At the PBEsol level, CuAl2Se4 (P-42m, no. 111) shows a minimum optical phonon frequency ω_min at the Γ point (imaginary modes negative) of 75.94 cm-1, a basal-plane resistivity due to electron-phonon scattering at room temperature of 43.00 μΩ cm, a ρc (phonon-limited, 300 K) of 198.7 μΩ cm, an e-ph coupling constant of 0.303 and an average distance an electron travels between collisions at room temperature of 4.117 nm.

According to r²SCAN, AgCuAl2Te4 (I-4) has a minimum optical phonon frequency ω_min at the Γ point (imaginary modes negative) of 44.63 cm-1, a mean high-frequency relative permittivity of 8.159 and a mean long-wavelength refractive index of 2.856.

According to r²SCAN, RbNaTl2BrCl3 (Pm, no. 6) has a minimum optical phonon frequency ω_min at the Γ point (imaginary modes negative) of 25.26 cm-1, a mean high-frequency relative permittivity of 3.099 and a mean long-wavelength refractive index of 1.760.

According to r²SCAN, RbK2LaBr6 (R3, no. 146) (+1% biaxial strain in the (0001) plane, other dimensions held) has a minimum optical phonon frequency ω_min at the Γ point (imaginary modes negative) of 36.88 cm-1, a mean high-frequency relative permittivity of 2.520, a mean long-wavelength refractive index of 1.587 and a signed birefringence (nε − nω) of -0.004.